Formula & Space group & Case & Theory & Remark & Surface energy [J/m2] \\
\hline
Hf1 O4 Sr2(001) slab & P4$_2$/ncm, #138 & - & r²SCAN & - & 0.9 \\
Mo3 Nb3 Si1 Sn1(3-2-12) slab & R3, #146 & - & r²SCAN & - & 2.5 \\
ordered Na$_{0.0625}$Li$_{0.9375}$TaO$_3$(010) slab & P-1, #2 & - & r²SCAN & - & 1.0 \\
Sc3SbSe2 & C2/c & (10-1) surface & r²SCAN & - & 0.5 \\
NbP & I41md & (114) surface & r²SCAN & - & 2.5 \\
Ag2 Si1 Te4 Zn1(110) slab & I-4, #82 & - & r²SCAN & - & 0.4 \\
Ag3 S4 Ta1(110) slab & P-43m, #215 & - & r²SCAN & - & 0.4 \\
Cr3Si-type Nb$_3$Pt(211) slab & - & - & GGA-PBEsol & - & 2.7 \\
Cu2 Ge1 S1 Se2(001) slab & Cc, #9 & - & r²SCAN & - & 0.4 \\
TiBe4 & I4/mmm & (211) surface & r²SCAN & - & 2.4 \\
B1 Cu3 S4(112) slab & I-42m, #121 & - & r²SCAN & - & 0.6 \\
Fe3 Rh4 Si1(112) slab & I4/mmm, #139 & - & r²SCAN & - & 2.1 \\
strontium zirconate(110) slab & Cmcm, #63 & - & r²SCAN+rVV10 & - & 1.5 \\
MgZnSn & P63mc & (20-23) surface & r²SCAN & - & 0.7 \\
Hg8Cd3TiTe12 & P1 & (11-1) surface & r²SCAN+rVV10 & - & 0.3 \\
As2 Cr1 Cu1 Se6(001) slab & C2, #5 & - & r²SCAN+rVV10 & - & 0.2 \\
Cd2 Dy1 Pd1(130) slab & Cmcm, #63 & - & r²SCAN & - & 1.1 \\
CaTi2SnO6 & Pmc21 & (010) surface & r²SCAN & - & 1.0 \\
rock-salt calcium sulfide(100) slab & Fm-3m, #225 & - & r²SCAN & - & 0.5 \\
double perovskite barium calcium tungstate(111) slab & Fm-3m, #225 & - & r²SCAN & - & 1.2 \\
Cu3 Sb4 Sc3(111) slab & I-43d, #220 & - & r²SCAN & - & 1.0 \\
CaPt2Ge2 & P4/nmm & (100) surface & r²SCAN & - & 0.8 \\
monoclinic zinc diarsenide(100) slab & - & - & r²SCAN+rVV10 & - & 0.6 \\
Be1 Cu2 Ge1 Te4(110) slab & I-4, #82 & - & r²SCAN+rVV10 & may be polar & 0.6 \\
Cs1 Gd1 Mo2 O8(010) slab & Pccm, #49 & - & r²SCAN & - & 0.2 \\
ordered BeTe$_{0.5}$Se$_{0.5}$(110) slab & I-42d, #122 & - & r²SCAN & - & 0.5 \\
B2 Be3 Mo2(010) slab & Cmmm, #65 & - & r²SCAN & perhaps lowered by a distortion & 1.9 \\
Mg1 N2 Zr1(10-11) slab & P3m1, #156 & - & r²SCAN & may be polar & 1.6 \\
C3 Sn2 Zr5(01-15) slab & R-3m, #166 & - & GGA-PBEsol & - & 2.0 \\
B4 Mo1 Y1(010) slab & Pbam, #55 & - & r²SCAN & - & 2.8 \\
ZnSc$_2$O$_4$ spinel(111) slab & - & - & r²SCAN & - & 1.6 \\
Ge1 Zr2(10-11) slab & P-62m, #189 & - & r²SCAN & - & 2.0 \\